Computed values

## Se (P3121), -2% biaxial strain in the (0001) plane
vdW-DF2 results
strain energy: 1.964 meV per atom
mean biaxial stress (tension positive): -0.524 GPa

## Ge2BiSb3Te8 (Cm), -0.8% uniaxial strain along [100]
PBEsol results
strain energy: 0.296 meV per atom
uniaxial tensile stress (negative in compression): -0.376 GPa

## Janus SnSSe (P3m1), biaxially strained by +2.4% in the (0001) plane
PBEsol+D3(BJ) results
strain energy: 9.497 meV per atom
mean biaxial stress (tension positive): 2.746 GPa

## ordered AlP<sub>0.5</sub>As<sub>0.5</sub> (P3m1), biaxially strained by +1.2% in the (0001) plane
LDA results
strain energy: 3.398 meV per atom
mean biaxial stress (tension positive): 2.111 GPa

## BaIn<sub>2</sub> (P4/nmm), -4.5% [110] uniaxial strain
PET-OMAD-S (machine-learned potential) results
strain energy: 9.942 meV per atom
uniaxial tensile stress (negative in compression): -2.264 GPa

## GeSc<sub>2</sub>Se<sub>2</sub>Te<sub>2</sub> (Imm2), under uniaxial strain of -3% in the [001] direction, other dimensions fixed
PBE results
strain energy: 8.573 meV per atom
uniaxial tensile stress (negative in compression): -3.660 GPa

## Sn<sub>2</sub>GeSe<sub>3</sub> (P-3m1), biaxially strained by -0.75% in the (0001) plane
PBE results
strain energy: 0.805 meV per atom
mean biaxial stress (tension positive): -0.631 GPa

## ordered Cd<sub>0.5</sub>Zn<sub>0.5</sub>Cl<sub>2</sub> (C2/m), biaxially strained by -1.2% in the (100) plane
PET-MAD-S 1.6+D3(BJ) (machine-learned potential) results
strain energy: 1.901 meV per atom
mean biaxial stress (tension positive): -1.133 GPa

## ordered Cd<sub>0.5</sub>Zn<sub>0.5</sub>S<sub>0.5</sub>Se<sub>0.5</sub> (P3m1), +1% (0001) biaxial strain, out-of-plane dimension fixed
Stillinger-Weber (force field) results
strain energy: 2.386 meV per atom
mean biaxial stress (tension positive): 1.591 GPa

## K<sub>3</sub>GaSe<sub>3</sub> (P2<sub>1</sub>/c), biaxially strained by -1.5% in the (010) plane
MACE-MPA-0+D3(BJ) (machine-learned potential) results
strain energy: 2.066 meV per atom
mean biaxial stress (tension positive): -0.750 GPa

## ordered Si<sub>0.25</sub>Ge<sub>0.75</sub> (P3m1), +3% (0001) biaxial strain, out-of-plane dimension fixed
PBEsol results
strain energy: 21.49 meV per atom
mean biaxial stress (tension positive): 4.878 GPa

## ordered Hg<sub>0.25</sub>Zn<sub>0.75</sub>S (P3m1), +2.25% [1-100]/[11-20] shear strain
Stillinger-Weber (force field) results
remark: doubtful
strain energy: 0.925 meV per atom
shear stress: 0.623 GPa

## CoPtNi (P3m1), -0.75% [11-20] uniaxial strain
SevenNet-l3i5 (machine-learned potential) results
strain energy: 0.366 meV per atom
uniaxial tensile stress (negative in compression): -1.236 GPa

## rhombohedral Zn2AsBr (R3m, #160), +0.75% uniaxial strain along [11-20]
LDA results
strain energy: 0.174 meV per atom
uniaxial tensile stress (negative in compression): 0.447 GPa

## ordered Sn<sub>0.2</sub>Si<sub>0.3</sub>Ge<sub>0.5</sub> (Cm), biaxially strained by +2.4% in the (100) plane
GFN1-xTB (tight binding) results
strain energy: 11.22 meV per atom
mean biaxial stress (tension positive): 2.885 GPa

## AlB<sub>3</sub>As<sub>4</sub> (P-43m), biaxially strained by -4.5% in the (001) plane
GFN1-xTB (tight binding) results
strain energy: 46.85 meV per atom
mean biaxial stress (tension positive): -11.75 GPa

## ordered Hf<sub>0.5</sub>Zr<sub>0.5</sub>NbO<sub>4</sub> (Pmm2), biaxially strained by +0.5% in the (001) plane
PET-MAD-S 1.6 (machine-learned potential) results
strain energy: 0.961 meV per atom
mean biaxial stress (tension positive): 2.833 GPa

## ordered In<sub>0.5</sub>Al<sub>0.5</sub>N (P3m1), biaxially strained by -1% in the (10-10) plane
PBEsol results
strain energy: 2.693 meV per atom
mean biaxial stress (tension positive): -3.180 GPa

## CsTlCl<sub>3</sub> (Fm-3m), +2% [111] uniaxial strain
PET-OMAD-S (machine-learned potential) results
strain energy: 0.126 meV per atom
uniaxial tensile stress (negative in compression): 0.042 GPa

## ordered Sc<sub>0.25</sub>Ga<sub>0.5</sub>Al<sub>0.25</sub>N (Pm), -2% [010] uniaxial strain
SevenNet-l3i5 (machine-learned potential) results
strain energy: 3.492 meV per atom
uniaxial tensile stress (negative in compression): -4.659 GPa

## Li<sub>4</sub>Fe<sub>3</sub>NiO<sub>8</sub> (R-3m), biaxially strained by -3.6% in the (0001) plane
PET-OMat-S (machine-learned potential) results
strain energy: 21.06 meV per atom
mean biaxial stress (tension positive): -7.038 GPa

## Mg2SSe (P-4m2), -1.6% uniaxial strain along [001]
SevenNet-l3i5 (machine-learned potential) results
strain energy: 0.552 meV per atom
uniaxial tensile stress (negative in compression): -0.431 GPa

## Fe<sub>2</sub>PtNi (Pmmm), biaxially strained by +1.6% in the (010) plane
EAM (force field) results
strain energy: 0.873 meV per atom
mean biaxial stress (tension positive): 0.511 GPa

## ordered Sn<sub>0.2</sub>Si<sub>0.8</sub>C (R3m), under uniaxial strain of +3% in the [11-20] direction, other dimensions fixed
PET-OMat-S (machine-learned potential) results
strain energy: 12.06 meV per atom
uniaxial tensile stress (negative in compression): 10.76 GPa